When the etch step (*O)Si(OH)3 + H2O(g) → *OH + Si(OH)4(g) (H2O breaking the last Si-O back bond, with a neighbouring group of the surface as the proton's relay; once the site has reacted with 2 H2O) on α-cristobalite SiO2(101) with 4.9 single silanols per nm² (1.63 nm² cell) is calculated with rev-vdW-DF2//r²SCAN+rVV10 (remark: r2SCAN+rVV10 missed its lab check on barriers), the Ea (from the adsorbed state) is 1.51 eV, the ETS (relative to separated reactants) is 0.80 eV and the reverse activation barrier with respect to the adsorbed final state is 1.24 eV.

When the reaction Si4H10(g) → Si2H5* + Si2H5* (dissociative adsorption) at the two atoms of one dimer (bare Si and bare Si) on otherwise Cl-covered Si(001)-2×1 (2.36 nm² cell) is calculated with HSE06-D3(BJ)//r²SCAN+rVV10 (remark: r2SCAN+rVV10 missed its lab check on barriers; a lower path may exist), the Ea from the adsorbed state is 0.77 eV, the TS energy vs. separated reactants is -0.39 eV, the reverse barrier is 2.59 eV and the effective energy barrier (largest climb from any state to any later state on the path) is 0.77 eV.

We ran rev-vdW-DF2//r²SCAN+rVV10 on the reaction O-H* + ZrCp(NMe2)3 → O-Zr(C5H5)(NMe2)2* + HNMe2 (first ligand exchange) on hydroxylated monoclinic HfO2(001) surface with a bridging OH density of 7.6 nm⁻² (1.06 nm² cell) (remark: r2SCAN+rVV10 missed its lab check on barriers; a lower path may exist; crowded by its periodic images) and found that its Ea from the adsorbed state is 0.11 eV, its TS energy vs. separated reactants is -0.79 eV and its Eb,rev referenced to the adsorbed products is 0.59 eV.

We ran ωB97M-V//r²SCAN+rVV10 on the reaction H* + H* → H2(g) (recombinative desorption) at two neighbouring atoms of a step's edge (Si-H and Si-H) on H-saturated 4H-SiC(000-1) with single-bilayer steps (2.62 nm² cell) (remark: r2SCAN+rVV10 missed its lab check on barriers; a spin crossing wasn't calculated) and found that its E_act is 3.66 eV, its Eb,rev referenced to the adsorbed products is 0.07 eV and its overall kinetic barrier for reaction and desorption (largest cumulative climb between any state and a later one) is 3.66 eV.

We ran rev-vdW-DF2//r²SCAN+rVV10 on the reaction N-H* + Mo(C6H6)2 → N-Mo(C6H6)(C6H6·H)* on a-Si3N4 slab terminated by NH2 (4.3 nm⁻²) and NH (4.3 nm⁻²) (1.16 nm² cell) (remark: r2SCAN+rVV10 missed its lab check on barriers; a lower path may exist; an approximate top, which may be no true saddle; its edge-sharing tetrahedra may be unusually reactive; one patch of a glass that a learned potential made; the slab has a lower form) and found that its activation barrier relative to the adsorbed state is 1.81 eV.

When the reaction SiHCl3(g) + H* → SiHCl2* + HCl(g) (exchange with a surface group; the two bonds swap partners) at a surface Ge atom next to Si on H/Si(001)-(2×1) (2.36 nm² cell) is calculated with HSE06-D3(BJ)//r²SCAN+rVV10 (remark: not checked against measurements), the Ea from the adsorbed state is 1.75 eV, the TS energy vs. separated reactants is 1.34 eV, the Eb,rev referenced to the adsorbed products is 1.31 eV and the overall kinetic barrier for reaction and desorption (largest cumulative climb between any state and a later one) is 1.75 eV.